DFT results

When the reaction (Cp)* → CHCHCHCHCH* on Ir(111) is calculated with harmonic transition-state theory on r²SCAN+rVV10//rev-vdW-DF2 (remark: the same calculation in rev-vdW-DF2 missed its lab check on barriers), the log10 of the forward rate constant in s⁻¹ (200 °C) is 1.3, the log10 of the forward rate constant in s⁻¹ (300 °C) is 3.4, the log10 of the forward rate constant in s⁻¹ (400 °C) is 4.8 and the log10 of the backward rate constant in s⁻¹ (300 °C) is 3.7.
We ran harmonic transition-state theory on rev-vdW-DF2 on cleavage of adsorbed cyclo[CH(SiI2)CHCHCHCH] into adsorbed cyclopentadienyl and adsorbed SiI2 on the Si-terminated NbSi2(10-12) surface (remark: this method missed its lab check on barriers; a bond is so stretched that an adsorbate may be little more than its pieces; further bonds break past the saddle) and found that its log10 of the forward rate constant in s⁻¹ (200 °C) is 2.0, its log10 of the forward rate constant in s⁻¹ (300 °C) is 4.1 and its log10 of the forward rate constant in s⁻¹ (400 °C) is 5.6.
When the reaction Mo(N(CH3)2)4* → Mo(N(CH3)2)3* + N(CH3)2* on Si-terminated tetragonal MoSi2(112) precovered with 15.7 Si per nm² (cell cross-section 1.65 nm^2) is calculated with harmonic transition-state theory on RPBE//rev-vdW-DF2 (remark: the surface itself rearranges; the layer rearranges into a lower form than its reference; an adsorbed state may be short-lived; the barrier may be too high, as the path starts above the reactants' lowest state; the search may have missed a lower arrangement of the layer; the layer is metastable), the log10 of the forward rate constant in s⁻¹ (200 °C) is 7.3, the log10 of the forward rate constant in s⁻¹ (300 °C) is 8.4 and the log10 of the forward rate constant in s⁻¹ (400 °C) is 9.1.
We ran harmonic transition-state theory on rev-vdW-DF2 on the reaction cyclo[CH(SiCl2)CHCHCHCH]* → (Cp)* + SiCl2* on Si-terminated Mo3Si(110) (remark: this method missed its lab check on barriers; the barrier may be far too high, as the path may not begin at the reactant's lowest pose) and found that its log10 of the forward rate constant in s⁻¹ (200 °C) is 3.1, its log10 of the forward rate constant in s⁻¹ (300 °C) is 5.1, its log10 of the forward rate constant in s⁻¹ (400 °C) is 6.5 and its log10 of the backward rate constant in s⁻¹ (300 °C, per site at unit coverages) is 7.9.
We ran harmonic transition-state theory on optB88-vdW//rev-vdW-DF2 on the reaction NiF* → Ni* + F* on Si-terminated NiSi2(111) (remark: the same calculation in rev-vdW-DF2 missed its lab check on barriers; the saddle is mainly another motion than the bond's breaking) and found that its log10 of the forward rate constant in s⁻¹ (200 °C) is 11.9, its log10 of the forward rate constant in s⁻¹ (300 °C) is 11.9, its log10 of the forward rate constant in s⁻¹ (400 °C) is 12.0 and its log10 of the backward rate constant in s⁻¹ (300 °C, per site at unit coverages) is -0.9.
We ran harmonic transition-state theory on optB88-vdW//rev-vdW-DF2 on WO2Cl* → WO2* + Cl* on the Si-terminated tetragonal WSi2(112) surface (remark: the same calculation in rev-vdW-DF2 missed its lab check on barriers; the saddle has no imaginary mode on a rigid slab; the surface itself rearranges) and found that its log10 of the forward rate constant in s⁻¹ (200 °C) is 9.3, its log10 of the forward rate constant in s⁻¹ (300 °C) is 9.8 and its log10 of the forward rate constant in s⁻¹ (400 °C) is 10.1.
When the reaction Mo(Cp)* + O* → Mo* + cyclo[CH(O)CHCHCHCH]* on Mo(321) is calculated with harmonic transition-state theory on r²SCAN+rVV10//rev-vdW-DF2 (remark: the same calculation in rev-vdW-DF2 missed its lab check on barriers; only an estimate, as no saddle converged), the log10 of the forward rate constant in s⁻¹ (200 °C, per site at unit coverages) is -14.9, the log10 of the forward rate constant in s⁻¹ (300 °C, per site at unit coverages) is -9.8, the log10 of the forward rate constant in s⁻¹ (400 °C, per site at unit coverages) is -6.3 and the log10 of the backward rate constant in s⁻¹ (300 °C, per site at unit coverages) is 7.6.
When the elementary step CH3OH* → CH2OH* + H* on β-Mo2N(001) (Mo/N termination) is calculated with harmonic transition-state theory on optB88-vdW//rev-vdW-DF2 (remark: the same calculation in rev-vdW-DF2 missed its lab check on barriers), the log10 of the forward rate constant in s⁻¹ (200 °C) is 3.8, the log10 of the forward rate constant in s⁻¹ (300 °C) is 5.2, the log10 of the forward rate constant in s⁻¹ (400 °C) is 6.2 and the log10 of the reaction probability per collision from the gas (300 °C) is -2.5.
We ran harmonic transition-state theory on RPBE//rev-vdW-DF2 on the reaction CCNH2* → CCNH* + H* on Ni/Si-terminated NiSi(111) and found that its log10 of the forward rate constant in s⁻¹ (200 °C) is 3.2, its log10 of the forward rate constant in s⁻¹ (300 °C) is 4.9, its log10 of the forward rate constant in s⁻¹ (400 °C) is 6.1 and its log10 of the backward rate constant in s⁻¹ (300 °C, per site at unit coverages) is 2.5.
We ran harmonic transition-state theory on optB88-vdW//rev-vdW-DF2 on the reaction NiCp2* + O* → Ni(cyclo[CCHCHCHCH])(Cp)* + OH* on Ni(111) (remark: the same calculation in rev-vdW-DF2 missed its lab check on barriers) and found that its log10 of the forward rate constant in s⁻¹ (200 °C, per site at unit coverages) is 1.9, its log10 of the forward rate constant in s⁻¹ (300 °C, per site at unit coverages) is 3.7, its log10 of the forward rate constant in s⁻¹ (400 °C, per site at unit coverages) is 5.1 and its log10 of the backward rate constant in s⁻¹ (300 °C, per site at unit coverages) is -9.7.
We ran harmonic transition-state theory on optB88-vdW//rev-vdW-DF2 on the loss of one H atom from adsorbed CH3C(C)NH2 to the Co(0001) surface, leaving CH2C(C)NH2* and H* (remark: the same calculation in rev-vdW-DF2 missed its lab check on barriers; the program warned about an electronic state) and found that its log10 of the forward rate constant in s⁻¹ (200 °C) is 2.3, its log10 of the forward rate constant in s⁻¹ (300 °C) is 4.1, its log10 of the forward rate constant in s⁻¹ (400 °C) is 5.4 and its log10 of the backward rate constant in s⁻¹ (300 °C, per site at unit coverages) is 4.5.
When the surface step N2H4* + F* → NH2NH* + HF* on the (0001) face of ruthenium is calculated with harmonic transition-state theory on rev-vdW-DF2 (remark: this method missed its lab check on barriers; a lower minimum lies just before the saddle), the log10 of the forward rate constant in s⁻¹ (200 °C, per site at unit coverages) is 9.5, the log10 of the forward rate constant in s⁻¹ (300 °C, per site at unit coverages) is 10.2 and the log10 of the forward rate constant in s⁻¹ (400 °C, per site at unit coverages) is 10.6.
We ran harmonic transition-state theory on optB88-vdW//rev-vdW-DF2 on the reaction CH3CHCH2* → CH3CHCH* + H* on Rh(111) (remark: the same calculation in rev-vdW-DF2 missed its lab check on barriers) and found that its log10 of the forward rate constant in s⁻¹ (200 °C) is 8.3, its log10 of the forward rate constant in s⁻¹ (300 °C) is 9.1, its log10 of the forward rate constant in s⁻¹ (400 °C) is 9.7, its log10 of the backward rate constant in s⁻¹ (300 °C, per site at unit coverages) is 8.2 and its log10 of the reaction probability per collision from the gas (300 °C) is 0.0.
We ran harmonic transition-state theory on r²SCAN+rVV10//rev-vdW-DF2 on the reaction Ti(N(CH3)2)2Cl* → Ti(N(CH3)2)Cl* + N(CH3)2* on Al-terminated Al3Ti(110) (remark: the same calculation in rev-vdW-DF2 missed its lab check on barriers; may include the slab's own magnetism) and found that its log10 of the forward rate constant in s⁻¹ (200 °C) is 4.2, its log10 of the forward rate constant in s⁻¹ (300 °C) is 5.7 and its log10 of the forward rate constant in s⁻¹ (400 °C) is 6.8.
We ran harmonic transition-state theory on r²SCAN+rVV10//rev-vdW-DF2 on the reaction Al(N(CH3)2)2* → Al(N(CH3)2)* + N(CH3)2* on Al/Co-terminated CoAl(110) (remark: the same calculation in rev-vdW-DF2 missed its lab check on barriers; the slab's lower magnetic state isn't used) and found that its log10 of the forward rate constant in s⁻¹ (200 °C) is 9.3, its log10 of the forward rate constant in s⁻¹ (300 °C) is 10.0, its log10 of the forward rate constant in s⁻¹ (400 °C) is 10.6 and its log10 of the backward rate constant in s⁻¹ (300 °C, per site at unit coverages) is 7.4.
We ran harmonic transition-state theory on rev-vdW-DF2 on the decomposition SiCl2I2* → SiCl2I* + I* over Ni-terminated δ-Ni2Si(100), indexed with b < a < c (remark: this method missed its lab check on barriers; the barrier may be too low, as DFT didn't follow the whole path) and found that its log10 of the forward rate constant in s⁻¹ (200 °C) is 10.4, its log10 of the forward rate constant in s⁻¹ (300 °C) is 10.9, its log10 of the forward rate constant in s⁻¹ (400 °C) is 11.2 and its log10 of the reaction probability per collision from the gas (300 °C) is 0.0.
When the loss of one F atom from adsorbed CF4 to the Cu(111) surface, leaving CF3* and F* is calculated with harmonic transition-state theory on optB88-vdW//rev-vdW-DF2 (remark: the same calculation in rev-vdW-DF2 missed its lab check on barriers), the log10 of the forward rate constant in s⁻¹ (200 °C) is -4.3, the log10 of the forward rate constant in s⁻¹ (300 °C) is -1.2, the log10 of the forward rate constant in s⁻¹ (400 °C) is 1.1, the log10 of the backward rate constant in s⁻¹ (300 °C, per site at unit coverages) is -0.3 and the log10 of the reaction probability per collision from the gas (300 °C) is -14.3.
We ran harmonic transition-state theory on RPBE//rev-vdW-DF2 on the reaction SiBr2CH3* → SiBrCH3* + Br* on Si-terminated TiSi(210) (axes b < c < a) and found that its log10 of the forward rate constant in s⁻¹ (200 °C) is 12.0, its log10 of the forward rate constant in s⁻¹ (300 °C) is 12.2, its log10 of the forward rate constant in s⁻¹ (400 °C) is 12.3 and its log10 of the backward rate constant in s⁻¹ (300 °C, per site at unit coverages) is 10.9.
We ran harmonic transition-state theory on rev-vdW-DF2 on the reaction Al(N(CH3)2)(acac)* → Al(N(CH3)2)* + acac* on Al-terminated θ-CuAl2(001) (acac: acetylacetonate) (remark: this method missed its lab check on barriers; DFT didn't follow the whole path) and found that its log10 of the forward rate constant in s⁻¹ (200 °C) is 2.7, its log10 of the forward rate constant in s⁻¹ (300 °C) is 4.5 and its log10 of the forward rate constant in s⁻¹ (400 °C) is 5.7.
When Al(N(CH3)2)2(ad) + TiBr4(ad) → Al(N(CH3)2)2Br(ad) + TiBr3(ad) on γ-TiAl(110) (Al-terminated) is calculated with harmonic transition-state theory on rev-vdW-DF2 (remark: this method missed its lab check on barriers; the program warned about an electronic state; close to its periodic image, so may depend on the cell's size; a lower minimum lies just before the saddle), the log10 of the forward rate constant in s⁻¹ (200 °C, per site at unit coverages) is 9.8, the log10 of the forward rate constant in s⁻¹ (300 °C, per site at unit coverages) is 10.3 and the log10 of the forward rate constant in s⁻¹ (400 °C, per site at unit coverages) is 10.6.
We ran harmonic transition-state theory on optB88-vdW//rev-vdW-DF2 on SiCl3I* → SiCl2I* + Cl* on Ru/Si-terminated RuSi(110) with the CsCl structure (remark: the same calculation in rev-vdW-DF2 missed its lab check on barriers; only an estimate, as no saddle converged) and found that its log10 of the forward rate constant in s⁻¹ (200 °C) is 11.2, its log10 of the forward rate constant in s⁻¹ (300 °C) is 11.5, its log10 of the forward rate constant in s⁻¹ (400 °C) is 11.7, its log10 of the backward rate constant in s⁻¹ (300 °C, per site at unit coverages) is 1.4 and its log10 of the reaction probability per collision from the gas (300 °C) is 0.0.
We ran harmonic transition-state theory on RPBE//rev-vdW-DF2 on the reaction CH3C(CH2)OH* → CH3C(CH)OH* + H* on Si-terminated CoSi2(111) and found that its log10 of the forward rate constant in s⁻¹ (200 °C) is 7.5, its log10 of the forward rate constant in s⁻¹ (300 °C) is 8.4, its log10 of the forward rate constant in s⁻¹ (400 °C) is 9.0, its log10 of the backward rate constant in s⁻¹ (300 °C, per site at unit coverages) is 7.2 and its log10 of the reaction probability per collision from the gas (300 °C) is -7.8.
When CH3CH(CH3)NCCH3(ads) → CH3CH(CH3)NCCH2(ads) + H(ads) on NiAl(110) with mixed Al/Ni termination is calculated with harmonic transition-state theory on rev-vdW-DF2 (remark: this method missed its lab check on barriers), the log10 of the forward rate constant in s⁻¹ (200 °C) is 1.8, the log10 of the forward rate constant in s⁻¹ (300 °C) is 3.5, the log10 of the forward rate constant in s⁻¹ (400 °C) is 4.8 and the log10 of the backward rate constant in s⁻¹ (300 °C, per site at unit coverages) is 6.0.
When cyclo[CH2CH2CHCHCH]* dissociation to CpH* and H* over N/Ti-terminated TiN(100) is calculated with harmonic transition-state theory on r²SCAN+rVV10//rev-vdW-DF2 (remark: the same calculation in rev-vdW-DF2 missed its lab check on barriers), the log10 of the forward rate constant in s⁻¹ (200 °C) is 0.8, the log10 of the forward rate constant in s⁻¹ (300 °C) is 3.0, the log10 of the forward rate constant in s⁻¹ (400 °C) is 4.6 and the log10 of the backward rate constant in s⁻¹ (300 °C, per site at unit coverages) is 9.2.